Simulation summary

compound & symmetry & case & theory & remark & result \\
\hline
Cu2GeSe3 & Cmc21 & I substituting for Se (next to 3 Cu and 1 Ge), 1 in 18 & N12 & - & calculated gap between filled and empty levels 0.000 eV \\
Cs2TiF4Cl2 & C2/m & - & r²SCAN & - & calculated smallest direct gap 3.840 eV \\
Pb$_{3}$Cd$_{5}$S$_{6}$Te$_{2}$ & Cm & point defect P$_{S}$ (site 2 of 6), 1 in 12 & HSE & doubtful: it includes the strain energy of another functional's geometry & substitution energy 2.3 eV \\
IrCo & P$\bar{6}$m2 & (11$\bar{2}$0) slab, 7.9 Å film & LDA & - & net moment 0.9 μB/atom \\
Ta$_{2}$CSb$_{2}$ & R$\bar{3}$m & 2D form, 3 layers & r2SCAN+rVV10 & doubtful & work function 4.5 eV \\
YbB$_{2}$ (ytterbium diboride) & P6/mmm & point defect C$_{B}$, 1 in 36 & MS-PBEl & doubtful: it includes the strain energy of another functional's geometry & substitution energy -0.2 eV \\
ordered Ga$_{0.8}$Al$_{0.2}$Sb & I$\bar{4}$ & - & TASK & - & hole mass (harmonic mean over directions) 0.120 m_e \\
SrAuAs & P6$_{3}$/mmc & (11$\bar{2}$0) slab, 11.1 Å film & HISS & - & calculated band gap 0.3 eV \\
Co$_{4}$NiCu$_{2}$ & R3m & (11$\bar{2}$0) slab, 4.9 Å film & r2SCAN+rVV10 & - & density of states within about 0.2 eV of the Fermi level 0.691 states/eV per atom; largest spin moment on one atom 2.131 μB \\
ordered ZrW$_{0.5}$Mo$_{0.5}$S$_{4}$ & Pmm2 & point defect P$_{S}$ (next to 2 Mo and 1 Zr), 1 in 16 & GFN1-xTB (tight binding) & - & density of states within about 0.4 eV of the Fermi level 0.492 states/eV per atom \\
Mg3RhPd2Ga3 & P-62m & Sn substituting for Mg, 1 in 9 & PBEsol+DMFT & - & largest lasting moment of a d shell in the paramagnet 0.070 μB; largest instantaneous moment of a d shell 1.134 μB \\
Cs$_{2}$LaLuS$_{4}$ & P$\bar{3}$m1 & point defect Hf$_{La}$, 1 in 4 & MVS & doubtful & net spin moment of the cell 0.353 μB; largest spin moment on one atom 0.067 μB \\
Co$_{2}$Pd$_{4}$Ni$_{5}$ & C2/m & - & EAM (force field) & - & volume 13 Å³/atom \\
Zn$_{3}$Ta$_{2}$O$_{8}$ & C2/c & point defect Sc$_{Zn}$ (site 2 of 2), 1 in 6 & HSE & - & substitution energy -2.7 eV \\
La$_{2}$TiRh$_{4}$Si$_{3}$ & C222 & point defect Pb$_{Si}$ (4-fold site), 1 in 9 & SOGGA & doubtful: it includes the strain energy of another functional's geometry & substitution energy 1.8 eV \\
NbPtS$_{2}$Se$_{2}$ & Pm & 2D form, 2 layers & rVV10 & - & cleavage energy 0.5 J/m2 \\